AlN in P42/mnm, temperature: 300 by Boltzmann equation in r²SCAN => mean κ_lat at T = 300 K obtained by solving the phonon Boltzmann equation with r2SCAN force constants 250.99 W/m-K, κ_lat along the lowest-conductivity axis (T = 300 K, r²SCAN) 216 W/m-K, r2SCAN Boltzmann-transport lattice thermal conductivity anisotropy (highest/lowest direction) at 300 K 1.48, mean relative phonon linewidth at 300 K (BTE, r2SCAN) 0.20 %, fraction of the phonon thermal conductivity carried by interband tunneling at 300 K (r2SCAN BTE) 0.00 % [measured: AlN (wurtzite, P63mc): thermal conductivity 260 W/(m K)]